crystal, symmetry, case, functional, remark, result
rhombohedral YTi6Sn4(10-11) surface, #166, thickness t = 4.8 Å, r2SCAN, -, DOS within ~0.2 eV of EF 1.010 states/eV per atom
TaWC, P-3m1, -, r²SCAN-L, doubtful: it includes the strain energy of another functional's geometry, formation enthalpy -0.3 eV per atom
orthorhombic TaNb2WS8, #25, -, HSE06, -, DOS within ~0.4 eV of EF 0.386 states/eV per atom
Bi2Te2Se, P21/m, "(001) surface, 11.9 Å film", PBEsol, -, surface formation energy 0.4 J/m²